Simulation summary

Ta2Ti3CN4 (P-6m2) / GGA-PBEsol (remark: without LO-TO splitting) / highest zone-center phonon frequency 699 cm⁻¹
InGa2AlSb3As (P1) / HISS / Vickers hardness (empirical estimate) 5.594 GPa / longitudinal speed of sound in a polycrystal 4.557 km/s / transverse speed of sound in a polycrystal 2.644 km/s / elastic Debye temperature 286.8 K
InAsS4 (I-4) / GGA-PBEsol / elastic constant C33 30.03 GPa / elastic constant C44 16.58 GPa / Poisson's ratio (Hill average) 0.256 / longitudinal speed of sound in a polycrystal 3.025 km/s / transverse speed of sound in a polycrystal 1.731 km/s / elastic Debye temperature 195.6 K
IrPtAl2 (Pmmm) / MACE-MPA-0 (machine-learned potential) / formation energy -0.93 eV per atom
InGa3PBi3 (Pmm2) / AM05 / formation energy 0.03 eV per atom
MgScRu (P-62m) / HSE (remark: doubtful: it includes the strain energy of another functional's geometry) / formation energy -0.29 eV per atom
SiGe7 (P-4m2), at 8 GPa / HSE / computed smallest direct gap 0.999 eV
ordered Sn0.6Ge0.4Se2 (P-3m1) / rVV10 (remark: without LO-TO splitting) / highest zone-center phonon frequency 230 cm⁻¹
Ti6MoWCo4 (I4/mmm) / PBEsol+SOC / density of states within about 0.4 eV of the Fermi level 0.957 states/eV per atom
YAlN2 (P3m1), (10-10)-plane biaxial strain: -0.5% / HSE / computed band gap 2.88 eV
Cd4HgZnTe6 (P3m1) / r²SCAN+SOC / formation energy -0.48 eV per atom
CdLuAlSe3Te (P1) / r²SCAN / mean electron effective mass 0.24 electron masses
CsNaMg2AsP (Imm2) / PBEsol+D3(BJ) / formation energy -0.63 eV per atom
Co4Ti3Fe (Im-3m), fixed Co4Mn3Fe cell / r²SCAN / mean distance to the nearest neighbour 2.460 Å / mean distance from the Ti site to its 8 nearest neighbours 2.460 Å
IrPtGe (F-43m) / optB86b-vdW / volume 16.2 Å³ per atom
ordered GaSb0.5P0.5 (I-42d) / HSE / lowest optical phonon at the zone centre (negative if imaginary) 74.94 cm⁻¹